DFT results

Compound, Space group, System, Theory, Remark, Defect formation energy [eV]
Ti₂Nb₂CN₃, P4/mmm, "neutral carbon-on-nitrogen antisite defect (next to 2 Nb and 4 Ti), 32-atom cell, from the pure elements", PBEsol, -, 1.37
KAgC₂, P4/mmm, "neutral silver-on-potassium antisite defect, 32-atom cell, from the pure elements", r2SCAN+D3(BJ), doubtful, 3.11